{"compound": "monoclinic Zn3Cu4Mg2", "space_group": "C2/m, No. 12", "method": "DFT-r2SCAN", "real part of the relative permittivity at 633 nm": -7.8, "imaginary permittivity ε″ at 633 nm": 11}
{"compound": "hexagonal ZnAuZr", "space_group": "P63/mmc, No. 194", "method": "DFT-r2SCAN", "real part of the relative permittivity at 633 nm": -2.4, "imaginary permittivity ε″ at 633 nm": 24}
{"compound": "rhombohedral ZnPd5", "space_group": "R32, No. 155", "method": "DFT-r2SCAN", "real part of the relative permittivity at 633 nm": -8.4, "imaginary permittivity ε″ at 633 nm": 20}
{"compound": "Ta2FeGa3", "space_group": "P63/mmc", "method": "DFT-r2SCAN", "real part of the relative permittivity at 633 nm": 5.1, "imaginary permittivity ε″ at 633 nm": 19}
{"compound": "tetragonal ZnZr2", "space_group": "I4/mcm, No. 140", "method": "DFT-r2SCAN", "real part of the relative permittivity at 633 nm": -7.5, "imaginary permittivity ε″ at 633 nm": 23}
{"compound": "orthorhombic Sn2AlGaCa3", "space_group": "Imm2, No. 44", "method": "DFT-r2SCAN", "real part of the relative permittivity at 633 nm": 14, "imaginary permittivity ε″ at 633 nm": 18}
{"compound": "tetragonal AuAg2Mg3Sc2", "space_group": "P-4m2, No. 115", "method": "DFT-r2SCAN", "real part of the relative permittivity at 633 nm": -3.7, "imaginary permittivity ε″ at 633 nm": 11}
{"compound": "rhombohedral Ti5C4N", "space_group": "R-3m, No. 166", "method": "DFT-r2SCAN", "real part of the relative permittivity at 633 nm": 12, "imaginary permittivity ε″ at 633 nm": 17}
{"compound": "monoclinic Ga3InPt", "space_group": "P21/m, No. 11", "method": "DFT-r2SCAN", "real part of the relative permittivity at 633 nm": -14, "imaginary permittivity ε″ at 633 nm": 31}
{"compound": "orthorhombic SnZnSc4O", "space_group": "Cmcm, No. 63", "method": "DFT-r2SCAN", "real part of the relative permittivity at 633 nm": 0.64, "imaginary permittivity ε″ at 633 nm": 16}
{"compound": "Y6GaTe3Se2", "space_group": "C2/m", "method": "r2SCAN+rVV10", "real part of the relative permittivity at 633 nm": 2.1, "imaginary permittivity ε″ at 633 nm": 7.1}
{"compound": "tetragonal Al4AuY5", "space_group": "P4/mmm, No. 123", "method": "DFT-r2SCAN", "real part of the relative permittivity at 633 nm": -2.9, "imaginary permittivity ε″ at 633 nm": 28}
{"compound": "tetragonal IrNiYGe2", "space_group": "P4/nmm, No. 129", "method": "DFT-r2SCAN", "real part of the relative permittivity at 633 nm": 5.2, "imaginary permittivity ε″ at 633 nm": 18}
{"compound": "hexagonal LaRb2F6", "space_group": "P-62m, No. 189", "method": "DFT-r2SCAN", "real part of the relative permittivity at 633 nm": 1.6, "imaginary permittivity ε″ at 633 nm": 0.17}
{"compound": "orthorhombic Cu2Pt2La3Si4", "space_group": "Immm, No. 71", "method": "DFT-r2SCAN", "real part of the relative permittivity at 633 nm": 1.3, "imaginary permittivity ε″ at 633 nm": 11}
{"compound": "monoclinic Zn2CuSr2", "space_group": "C2/m, No. 12", "method": "DFT-r2SCAN", "real part of the relative permittivity at 633 nm": -10, "imaginary permittivity ε″ at 633 nm": 9.3}